Simulation summary

Crystal  Space group  System  Functional  Remark  Result
rhombohedral ordered MnHf₀.₅Ti₀.₅O₃  R3, rhombohedral  +1% (0001) biaxial strain, out-of-plane dimension fixed  SevenNet-l3i5 (machine-learned potential)  -  strain-induced change in total energy 3.001 meV atom⁻¹; average in-plane stress (σ_xx + σ_yy)/2 (tensile > 0) 4.030 GPa
hexagonal Ga1 In1 La1  P6̄m2, hexagonal  +1.5% (101̄0) biaxial strain, out-of-plane dimension fixed  PET-OMat-S (machine-learned potential)  -  strain-induced change in total energy 4.559 meV atom⁻¹; average in-plane stress (σ_xx + σ_yy)/2 (tensile > 0) 1.742 GPa
HfSiC2  Cm  +2.25% shear strain between [010] and [100]  PET-OMAD-S (machine-learned potential)  -  strain-induced change in total energy 1.373 meV atom⁻¹; shear component of the stress tensor 1.454 GPa
trigonal Te  -  +2% axial strain in the [112̄0] direction  PBE+D3  -  strain-induced change in total energy 1.135 meV atom⁻¹; uniaxial stress σ (positive in tension) 0.518 GPa
MgZnCl4  P-4m2  -2% uniaxial strain along [110]  PET-MAD-S 1.6+D3(BJ) (machine-learned potential)  -  strain-induced change in total energy 0.362 meV atom⁻¹; uniaxial stress σ (positive in tension) -0.208 GPa
ZrNbCN  P4mm  +1.5% uniaxial strain along [001]  DFT-PBE  doubtful  strain-induced change in total energy 4.469 meV atom⁻¹
orthorhombic O2 Si1  Ima2, orthorhombic  (001)-plane biaxial strain: -0.8%  PET-MAD-S 1.6 (machine-learned potential)  -  strain-induced change in total energy 0.809 meV atom⁻¹; average in-plane stress (σ_xx + σ_yy)/2 (tensile > 0) -0.929 GPa
rhombohedral Bi1 In2 Sb1  R3m, rhombohedral  (0001)-plane biaxial strain: -1.6%  PET-OMAD-S (machine-learned potential)  -  strain-induced change in total energy 4.213 meV atom⁻¹; average in-plane stress (σ_xx + σ_yy)/2 (tensile > 0) -1.212 GPa
Zn8S5Se3  P3m1  -1% biaxial strain in the (0001) plane  PET-MAD-S 1.6 (machine-learned potential)  -  strain-induced change in total energy 1.869 meV atom⁻¹; average in-plane stress (σ_xx + σ_yy)/2 (tensile > 0) -1.461 GPa
rhombohedral Al1 Ga1 O3  R3c, rhombohedral  (0001)-plane biaxial strain: -0.75%  PET-OMat-S+D3(BJ) (machine-learned potential)  -  strain-induced change in total energy 1.660 meV atom⁻¹; average in-plane stress (σ_xx + σ_yy)/2 (tensile > 0) -3.757 GPa
tetragonal Ga1 Nb1 O6 Sr2  P4/mmm, tetragonal  [100]–[001] shear strain: +1.2%  PET-OMat-S (machine-learned potential)  -  strain-induced change in total energy 0.491 meV atom⁻¹; shear component of the stress tensor 1.009 GPa
4H-Ge  P6₃/mmc, hexagonal  (0001)-plane biaxial strain: +3%  Tersoff (force field)  -  strain-induced change in total energy 21.96 meV atom⁻¹; average in-plane stress (σ_xx + σ_yy)/2 (tensile > 0) 4.911 GPa